a-In$_{2}$O$_{3}$ containing one V_O, mean over samples, Fermi level at the conduction band minimum, against ½O2 / r2SCAN (remark: a learned potential made the glass; not checked against measurements) / ΔE$_{f}$(min) + ΔE$_{m}$(long-range) for charge state +2: 2.12 eV
gas-phase reaction Ni(CO)3(N2) → Ni(CO)3 + N2 / r2SCAN-D4//PBE0-D3(BJ) (remark: this method missed its lab check) / bond dissociation enthalpy at 298 K: 50.6 kJ/mol
SiC (P6$_{3}$mc, no. 186), In_Si at the (4,1) SF on (0001), 4H polytype, Zhdanov numbers counted towards the Si face, charge -1 / r2SCAN (VASP) (remark: not checked against measurements; uncertain by about 0.005 eV from the potential step across the fault) / segregation energy (on the site nearest the fault plane, negative if bound, from the bulk's hexagonal site, from the side of the polar fault on which the guest's energy is lower): 0.027 eV / segregation energy (on the lowest site near the fault, negative if bound, from the bulk's hexagonal site, from the side of the polar fault on which the guest's energy is lower): -0.069 eV
amorphous InGaZnO4 of low density (5.24 g/cm³), O atom (bonded to 2 In and 1 Ga; 2.86 Å from the defect) at interstitial H (charge -1; as a hydroxyl; nearest metals In at 2.6 Å, In at 2.6 Å, Ga at 2.7 Å, Ga at 2.8 Å and In at 2.8 Å) / r2SCAN (remark: not checked against measurements; a learned potential made the glass; metals trap two of the electrons, and in HSE06 such forms are almost never as stable as charge +1; without the cell's charged background, about 0.2 eV higher per unit of positive charge; with the core hole its sign may differ) / initial-state contribution to the O 1s binding energy shift from the average over O atoms in the defect-free film: 0.34 eV / initial-state O 1s core-level binding energy shift relative to the same atom in the defect-free structure: -0.13 eV